Simulation summary

an N dangling bond (backed by two Si) with S in place of the N near the interface of SiO2 on Si3N4, 4.4 Å into the amorphous Si3N4 from interface 1
functional: TASK
remark: one site in one model; one charge is only metastable; the glass itself may hold the carrier; the same calculation in HSE06 missed its lab check
thermodynamic charge-state transition energy (+2/+1) measured from the valence band top of amorphous Si3N4: -0.36 eV
thermodynamic charge-state transition energy (+2/0) measured from the valence band top of amorphous Si3N4: -0.33 eV
thermodynamic charge-state transition energy (+1/0) measured from the valence band top of amorphous Si3N4: -0.31 eV